{"formula": "gaseous AsS2⁻", "case": "singlet, anion of: arsenic disulfide", "xc": "ωB97X-D3(BJ)", "As–S distance (center to ligand) [Å]": 2.083, "S–As–S angle [°]": 113}